Calculated properties

formula; space group; case; method; remark; result
CoAg7; I4/mmm; -; PBEsol+DMFT; -; "highest long-lived on-site d-electron moment in the paramagnetic (PM) phase 1.886 μ_B; instantaneous d-shell moment (maximum over sites) 1.960 μ_B"
manganese(II) dicyanamide; P4₂/mnm; -; PBEsol+DMFT; not the ground state; "highest long-lived on-site d-electron moment in the paramagnetic (PM) phase 4.739 μ_B; instantaneous d-shell moment (maximum over sites) 4.767 μ_B"
WNi₇; Fm-3m; -; PBEsol+DMFT; -; "highest long-lived on-site d-electron moment in the paramagnetic (PM) phase 0.468 μ_B; instantaneous d-shell moment (maximum over sites) 1.038 μ_B; effective mass enhancement 1.911"
RuAg₂Cu₃; P3m1; -1.2% biaxial strain parallel to (0001); PBEsol+DMFT; -; "highest long-lived on-site d-electron moment in the paramagnetic (PM) phase 0.409 μ_B; instantaneous d-shell moment (maximum over sites) 1.574 μ_B; effective mass enhancement 1.302"
Sc₂Ti₂BiSb; I4mm; -; PBEsol+DMFT; -; "highest long-lived on-site d-electron moment in the paramagnetic (PM) phase 0.479 μ_B; instantaneous d-shell moment (maximum over sites) 1.730 μ_B; effective mass enhancement 1.331"
MnFe₅Ni₂; P4₂/mmc; -; PBEsol+DMFT; -; "highest long-lived on-site d-electron moment in the paramagnetic (PM) phase 2.819 μ_B; instantaneous d-shell moment (maximum over sites) 3.222 μ_B"
W₃Mo₄; Fmm2; uniaxially strained by -1.6% along [001]; PBEsol+DMFT; -; "highest long-lived on-site d-electron moment in the paramagnetic (PM) phase 0.073 μ_B; instantaneous d-shell moment (maximum over sites) 1.749 μ_B; effective mass enhancement 1.064"
Na3Mn2BiO6; C2; +2.25% biaxial strain in the (001) plane; PBEsol+DMFT; -; "highest long-lived on-site d-electron moment in the paramagnetic (PM) phase 3.922 μ_B; instantaneous d-shell moment (maximum over sites) 3.994 μ_B"
Ti₂W₁₀Al₃Cu; Fmm2; -; PBEsol+DMFT; -; "highest long-lived on-site d-electron moment in the paramagnetic (PM) phase 0.125 μ_B; instantaneous d-shell moment (maximum over sites) 1.597 μ_B; effective mass enhancement 1.030"
FeIr₃; Pm-3m; -; PBEsol+DMFT; -; "highest long-lived on-site d-electron moment in the paramagnetic (PM) phase 0.835 μ_B; instantaneous d-shell moment (maximum over sites) 2.047 μ_B; effective mass enhancement 1.414"
gadolinium cuprate; I4/mmm; at p = 4 GPa; PBEsol+DMFT; -; "highest long-lived on-site d-electron moment in the paramagnetic (PM) phase 0.203 μ_B; instantaneous d-shell moment (maximum over sites) 0.785 μ_B; effective mass enhancement 1.885"
MnVSe3; P21/m; -; PBEsol+DMFT; -; "highest long-lived on-site d-electron moment in the paramagnetic (PM) phase 3.769 μ_B; instantaneous d-shell moment (maximum over sites) 3.909 μ_B"